Calculated properties

DFT-PBEsol predicts that SnSi2O6 (C222) (+2% uniaxial strain along [010]) has a lattice parameter a of 5.208 angstrom, a b of 9.725 angstrom, a lattice parameter c of 5.802 angstrom, a theoretical density of 3.061 g cm⁻³, a mean nearest-neighbour distance of 1.654 angstrom and a min. O–1NN distance of 1.615 angstrom.